First-principles data

With DFT (r2SCAN), we obtain for Ti2ZrMoC4 (C2/m) a formation energy of -0.78 eV/atom. With BEEF-vdW, we obtain for Al2 Mn7 (P-3m1, no. 164) (remark: doubtful: it includes the strain energy of another functional's geometry) a formation energy of -0.13 eV/atom. With HSE06+D3(BJ), we obtain for yttrium fluoroselenide (C2/m, no. 12) (remark: doubtful: it includes the strain energy of another functional's geometry) a formation energy of -3.11 eV/atom. With DFT (r2SCAN), we obtain for Bi2 Zn1 Zr6 (P-62m, no. 189) a formation energy of -0.42 eV/atom. With DFT (r2SCAN), we obtain for In1 Ni1 O6 Sc2 (R3, no. 146) a formation energy of -2.57 eV/atom. Calculations on Pd4 Rh1 Zn5 (P4/mmm, no. 123) with LAK (remark: doubtful: it includes the strain energy of another functional's geometry) yield a formation energy of -0.51 eV/atom. Calculations on Cu1 In2 Li1 Se4 (I-42m, no. 121) with DFT (LDA) (remark: doubtful: it includes the strain energy of another functional's geometry) yield a formation energy of -0.61 eV/atom. Calculations on RuFe3Al4 (P4/mmm) with vdW-DF2 yield a formation energy of -0.43 eV/atom. With hybrid DFT (HSE06), we obtain for Y2Zn2In (P4/mbm) a formation energy of -0.51 eV/atom. Calculations on Al2 Cu3 Ta1 (P6_3/mmc, no. 194) with SOGGA11 yield a formation energy of -0.13 eV/atom. With vdW-DF3-opt2, we obtain for Pb1 Pt1 Ti1 (F-43m, no. 216) a formation energy of -0.51 eV/atom. With hybrid DFT (HSE06), we obtain for Cd2 Mg1 S1 Se2 (P-3m1, no. 164) (remark: doubtful: it includes the strain energy of another functional's geometry) a formation energy of -0.86 eV/atom. With DFT (PBEsol), we obtain for Pd2AuTe6 (P-31m) (P-31m order with 33% unlike pairs) a formation energy of -0.27 eV/atom. With PET-OMat-S (machine-learned potential), we obtain for Bi2 Ni1 U1 (P4/nmm, no. 129) (remark: not the ground state) a formation energy of -0.05 eV/atom. With DFT (PBEsol), we obtain for In5 Ni2 (C2/m, no. 12) a formation energy of 0.07 eV/atom. With DFT (r2SCAN), we obtain for Fe2 Mn1 Ni1 Pt2 (P4/mmm, no. 123) (remark: not the ground state) a formation energy of -0.32 eV/atom.